Simulation summary

1. Tl4CeBi3Se8 (space group R-3m, no. 166): r²SCAN+rVV10 sizes of spin moments (with spin-orbit coupling, Ce) 0.89 μB